Computed values

L12 FePd₃ | optB88-vdW | V/N: 14.7 Å3/atom